Computed values

* Pa3Sb4 (I-43d, #220), -1% uniaxial strain along [110]: DFT-PBEsol mean atomic volume 26 A^3/atom
* Hf2S3Se (Imm2): DFT-PBEsol heat of formation -1.5 eV/atom
* Ca2Zr2Ni3O8 (I4/mmm, #139): DFT-PBEsol mean atomic volume 12 A^3/atom
* ScGa2AlN4 (P-42m, #111): DFT-PBEsol theoretical smallest direct gap 2.884 eV